Calculated properties

bilayer of boron phosphide on MoSSe (S-Mo-Se from the bottom) in AbA Cb stacking, anion positions in capital letters, lowest plane first, strained to remove the lattice mismatch
functional: rev-vdW-DF2
remark: not checked against measurements; sensitive to the choice of valence shells
E − E(AbA Ba): -23.92 meV per unit cell
interlayer spacing d (between the facing atomic planes): 3.371 Å